monoclinic ordered Ge1.5Si1.5N4 [Pm], +2.4% (100) biaxial strain / PBE / reciprocal of the direction-averaged inverse hole effective mass: 1.162 m_e / mean biaxial stress (tension positive): 8.361 GPa